r2SCAN meta-GGA run on low-density non-crystalline InGaZnO4 (mass density 4.75 g/cm³), O atom (bonded to 2 In and 1 Ga; 3.16 Å from the defect) at an O vacancy (charge 0; the missing O was bonded to 1 In, 1 Ga and 1 Zn; nearest metals Ga at 1.5 Å, In at 1.9 Å, Zn at 2.2 Å, Ga at 3.3 Å and Ga at 3.4 Å) (remark: not checked against measurements; a learned potential made the glass; with the core hole its sign may differ) finished: O 1s XPS binding energy shift (initial-state approximation) referenced to the mean of all O sites in the defect-free film = -0.49 eV, initial-state ΔBE(O 1s) vs. the same atom without the defect = -0.07 eV
r2SCAN meta-GGA run on amorphous mixed oxide of indium, gallium and zinc in the atomic proportions 2:3:1, O atom (bonded to 1 In, 2 Ga and 1 Zn; 2.68 Å from the defect) at interstitial H (charge -1; as a hydroxyl; nearest metals Zn at 2.5 Å, Ga at 2.6 Å, In at 2.8 Å, In at 2.9 Å and In at 3.0 Å) (remark: not checked against measurements; a learned potential made the glass; metals trap two of the electrons, and in HSE06 such forms are almost never as stable as charge +1; includes a lasting rearrangement of the glass; without the cell's charged background, about 0.2 eV higher per unit of positive charge; with the core hole its sign may differ) finished: O 1s XPS binding energy shift (initial-state approximation) referenced to the mean of all O sites in the defect-free film = 0.26 eV, initial-state ΔBE(O 1s) vs. the same atom without the defect = 0.12 eV
r2SCAN meta-GGA run on amorphous mixed oxide of indium, gallium and zinc in the atomic proportions 2:2:1, O atom (bonded to 2 In and 1 Ga; 1.71 Å from the defect) at interstitial H (charge +1; as a hydroxyl; nearest metals In at 2.3 Å, Ga at 2.6 Å, In at 2.6 Å, In at 2.7 Å and Ga at 2.9 Å) (remark: not checked against measurements; a learned potential made the glass; without the cell's charged background, about 0.2 eV higher per unit of positive charge; with the core hole its sign may differ) finished: O 1s XPS binding energy shift (initial-state approximation) referenced to the mean of all O sites in the defect-free film = -0.04 eV, initial-state ΔBE(O 1s) vs. the same atom without the defect = 0.03 eV
r2SCAN meta-GGA run on amorphous mixed oxide of indium, gallium and zinc in the atomic proportions 1:1:2, O atom (bonded to 1 Ga and 2 Zn; 3.87 Å from the defect) at interstitial H (charge +1; as a hydroxyl; nearest metals Zn at 2.6 Å, In at 2.6 Å, In at 2.8 Å, Zn at 2.8 Å and Ga at 3.0 Å) (remark: not checked against measurements; a learned potential made the glass; without the cell's charged background, about 0.2 eV higher per unit of positive charge; with the core hole its sign may differ) finished: O 1s XPS binding energy shift (initial-state approximation) referenced to the mean of all O sites in the defect-free film = -0.24 eV, initial-state ΔBE(O 1s) vs. the same atom without the defect = -0.07 eV